First-principles data

Calculations on the reaction [C5H9N2]* + RuO4 → [C5H9N2]O2RuO2* at a full inhibitor layer of 1,3-dimethylimidazol-2-ylidene (bound by IMe + H* → C5H9N2*; 0.7 per nm²) on methylated amorphous SiO2 (a model of SiOCH), with 2.8 Si-CH3 and 1.4 OH per nm² (1.45 nm² cell, gas at 10 Pa) with transition-state theory on HSE06-D3(BJ)//r2SCAN+rVV10 (remark: not checked against measurements; an unconfirmed saddle; one patch of a glass that a learned potential made; the slab may have a lower form; with estimated vibrations) yield an Arrhenius activation energy at 250 °C, relative to the adsorbed state of 0.63 eV, a log10[k(250 °C)/s⁻¹] for the adsorbed precursor state reacting of 5.9 and a log10 of the forward turnover frequency in s⁻¹ at 250 °C, neglecting the reverse reaction of -1.8.